DFT results

Task: estimate the r2SCAN result for NbInF₆ in No. 166.
Answer: formation energy -2.98 eV/atom

Task: estimate the r2SCAN result for IrFe₇ in No. 123.
Answer: absorption of a small sphere in water (400 to 700 nm) 14 μm²/μm³ and absorption of a small sphere in water (700 to 1350 nm) 4.9 μm²/μm³